r2SCAN+SOC run on Zn₄CuAu₂ (R-3m, rhombohedral), neutral Cu vacancy (VCu), 28-atom cell, from the pure elements finished: ΔEf = 0.3 eV